compound; symmetry; system; theory; remark; formation energy relative to the most stable N site [eV]
tungsten (W); Im-3m, cubic; nitrogen at an interstitial site (N_i); GGA-PBEsol; not checked against measurements; 0.00